Simulation summary

| formula | space group | functional | result |
|---|---|---|---|
| LiBC₂O₄F₂ | Cmcm | r2SCAN shifted to the HSE06 gap | static index of refraction (electronic only) 1.50; ion-clamped dielectric constant 2.24; optical constant n at 589 nm 1.51; double refraction at long wavelengths 0.271; birefringence Δn at 589 nm 0.289; Abbe number 59 |
| Ag₃F₄ | P6₃/m | r2SCAN | average spin moment per Ag atom including induced moments 0.30 Bohr magnetons |
| EuCrH5 | Pnma | r2SCAN | ΔHf -0.39 eV/atom |
| CuC₁₀N₂H₈Br₄ | P1̄ | r2SCAN+rVV10 | mean Bader charge on nitrogen atoms -1.32 e; mean Bader charge on hydrogen atoms 0.10 e; mean Bader charge on copper atoms 0.94 e; mean Bader charge on carbon atoms 0.21 e; mean Bader charge on bromine atoms -0.30 e |
| RbTlMoBr₆ | P3̄1c | HSE06 | computed direct band gap 1.38 eV |
| ErMoO₄F | P2₁/c | r2SCAN | elastic stiffness C44 40.5 GPa; elastic stiffness C55 44.2 GPa; elastic stiffness C66 42.5 GPa; elastic stiffness C15 -2.2 GPa; elastic stiffness C25 4.2 GPa; elastic stiffness C35 -11.9 GPa |
| Ba₈PdAs₂ | C2/m | r2SCAN | As 4p electron count per atom (filled states) 5.0; arsenic 4p band centre (filled states only, Fermi level at zero) -2.13 eV |
| La₃Pd₄Zn₄ | C2/m | r2SCAN | Re εr at 633 nm wavelength -8.6; imaginary dielectric function ε2(633 nm) 12 |